First-principles data

## As in place of Ge at the interface of NiGe(212) on Ge(001), 1.55×10¹⁴ per cm²
HSE results
remark: an idealized interface; the same calculation in r2SCAN failed its lab check
n-type Schottky barrier Φ_Bn: 0.48 eV
p-type SBH: 0.26 eV

## Gd₃Si₅/AlGaAs₂(001)
r2SCAN with HSE06 band edges results
remark: this method failed a lab check: a barrier's change between two contacts on one III–V crystal; this method failed a lab check: a barrier's change between two nitrides or other such compounds on Si or Ge; 4f levels left out
n-type Schottky barrier height: 0.41 eV
p-type Schottky barrier height: 1.33 eV

## amorphous ZrO2 on Ge7Sn
r2SCAN with hybrid band edges results
remark: a learned potential made the glass; this method failed its lab check
conduction band offset (barrier for electrons): 2.315 eV
valence band offset (barrier for holes): 3.113 eV

## titanium disilicide/silicon(001), with Sr segregated at the interface
r2SCAN with HSE06 band edges results
remark: this method failed its lab check
n-type Schottky barrier height: 0.33 eV
p-type Schottky barrier height: 0.79 eV

## Pt/GaN junction, Pt(311) on GaN(101̄0), with Te_N at the interface, 2.02×10¹⁴ per cm²
HSE results
remark: a lone dopant may differ; an idealized interface; the same calculation in r2SCAN failed its lab check on Si and Ge
n-type Schottky barrier Φ_Bn: 1.60 eV
p-type SBH: 1.59 eV

## Al in place of Si at the interface of IrSi(001) on Si(111), 1.3×10¹⁴ per cm²
HSE results
remark: another sort of site lies lower; an idealized interface; the same calculation in r2SCAN failed its lab check
n-type Schottky barrier Φ_Bn: 0.68 eV
p-type SBH: 0.47 eV

## Pt₂Ga₃/β-Ga₂O₃(100)
r2SCAN with HSE06 band edges results
remark: this method failed its lab check
n-type Schottky barrier height: 0.45 eV
p-type Schottky barrier height: 3.74 eV

## tantalum nitride/AlGaN₂(101̄0)
r2SCAN with HSE06 band edges results
remark: this method failed its lab check
n-type Schottky barrier height: 0.34 eV
p-type Schottky barrier height: 3.85 eV

## I4/mmm molybdenum disilicide (110) contact to F4̄3m zinc selenide (110)
r2SCAN+rVV10 with HSE06 band edges results
remark: this method failed a lab check: a barrier's change between two metals on one substrate
n-type Schottky barrier height: 0.97 eV
p-type Schottky barrier height: 1.38 eV

## P6₃/mmc hafnium(0001) contact to Cmc2₁ Ca₃Ti₂O₇(100)
r2SCAN+rVV10 with HSE06 band edges results
remark: this method failed a lab check: a barrier's change between two metals on one substrate
n-type Schottky barrier height: 0.18 eV
p-type Schottky barrier height: 3.86 eV

## Rh₂Sn/AlGaN₂(0001)
r2SCAN with HSE06 band edges results
remark: this method failed its lab check
n-type Schottky barrier height: 1.80 eV
p-type Schottky barrier height: 2.38 eV

## VNi2Ga on InAs(110)
r2SCAN with HSE06 band edges results
remark: this method failed its lab check
n-type Schottky barrier height: -0.62 eV
p-type Schottky barrier height: 0.87 eV

## Pm3̄m YAg(100) contact to F4̄3m gallium arsenide (100)
r2SCAN+rVV10 with HSE06 band edges results
remark: this method failed a lab check: a barrier's change between two metals on one substrate
n-type Schottky barrier height: 0.81 eV
p-type Schottky barrier height: 0.50 eV

## yttrium dodecaboride/diamond(111)
r2SCAN with HSE06 band edges results
remark: this method failed its lab check
n-type Schottky barrier height: 4.54 eV
p-type Schottky barrier height: 0.76 eV

## P63/mmc Ti2AlN(0001) on I-42d CuBSe2(110)
r2SCAN+rVV10 with HSE06 band edges results
remark: this method failed a lab check: a barrier's change between two metals on one substrate
n-type Schottky barrier height: 1.30 eV
p-type Schottky barrier height: 1.04 eV

## HfOs on InAs(001)
r2SCAN with HSE06 band edges results
remark: this method failed its lab check
n-type Schottky barrier height: -0.47 eV
p-type Schottky barrier height: 0.72 eV

## indium bismuthide/H-terminated diamond(110)
r2SCAN with HSE06 band edges results
remark: this method failed its lab check
n-type Schottky barrier height: 4.89 eV
p-type Schottky barrier height: 0.41 eV

## AuCu₃/6H-SiC(0001)
r2SCAN with HSE06 band edges results
remark: this method failed its lab check
n-type Schottky barrier height: 1.34 eV
p-type Schottky barrier height: 1.57 eV

## interface between amorphous B₀.₉Ga₀.₁O₁.₅ and 4H-SiC
r2SCAN with hybrid band edges results
remark: a learned potential made the glass; this method failed a lab check: barrier for electrons
conduction band offset (barrier for electrons): 2.274 eV

## copper(111)/spinel-structured magnesium gallate (001)
r2SCAN+rVV10 with HSE06 band edges results
n-type Schottky barrier height: 1.76 eV

## cobalt monosilicide/silicon(001), with Pd segregated at the interface
r2SCAN with HSE06 band edges results
remark: this method failed its lab check
n-type Schottky barrier height: 0.64 eV
p-type Schottky barrier height: 0.48 eV

## YIn₃/O-terminated diamond(001)
r2SCAN with HSE06 band edges results
remark: this method failed its lab check
n-type Schottky barrier height: 3.76 eV
p-type Schottky barrier height: 1.54 eV

## I4/m Ti5Te4(100) on Ibam SiS2(110)
r2SCAN+rVV10 with HSE06 band edges results
remark: this method failed a lab check: a barrier's change between two metals on one substrate
n-type Schottky barrier height: 0.57 eV
p-type Schottky barrier height: 3.31 eV

## ML α-In₂Se₃ (octahedral indium down)/tantalum nitride (100) interface
r2SCAN+rVV10 with HSE06 band edges results
remark: the sheet didn't stay whole; this method failed a lab check: a barrier's change between two contacts, against spectra
n-type Schottky barrier height: -0.29 eV
p-type Schottky barrier height: 1.828 eV

## Ccce AuSn4(010) on P21/c ZrO2(11-1)
r2SCAN+rVV10 with HSE06 band edges results
remark: this method failed a lab check: a barrier's change between two metals on one substrate
n-type Schottky barrier height: 1.24 eV
p-type Schottky barrier height: 3.97 eV

## ZrRh3 on AlAs(001)
r2SCAN with HSE06 band edges results
remark: this method failed its lab check
n-type Schottky barrier height: 0.67 eV
p-type Schottky barrier height: 1.33 eV

## platinum(001)/sinoite-structured disilicon dinitride oxide (110)
r2SCAN+rVV10 with HSE06 band edges results
n-type Schottky barrier height: 4.57 eV

## Bi(0001) on BaO(001) (rock salt structure)
r2SCAN+rVV10 with HSE06 band edges results
n-type Schottky barrier height: 1.99 eV

## La3Sn7 on GaAs(001)
r2SCAN with HSE06 band edges results
remark: this method failed its lab check
n-type Schottky barrier height: 0.27 eV
p-type Schottky barrier height: 0.96 eV

## ScNi₂/zinc oxide (0001̄)
r2SCAN with HSE06 band edges results
remark: this method failed its lab check
n-type Schottky barrier height: -0.15 eV
p-type Schottky barrier height: 2.65 eV

## ML WSSe (Se side down)/hafnium(0001) interface
r2SCAN+rVV10 with HSE06 band edges results
remark: this method failed a lab check: a barrier's change between two contacts, against spectra
n-type Schottky barrier height: 0.686 eV
p-type Schottky barrier height: 1.244 eV

## I4/mmm indium(001) contact to Pmn2₁ Cu₂CdSiSe₄(010)
r2SCAN+rVV10 with HSE06 band edges results
remark: this method failed a lab check: a barrier's change between two metals on one substrate
n-type Schottky barrier height: 0.32 eV
p-type Schottky barrier height: 1.25 eV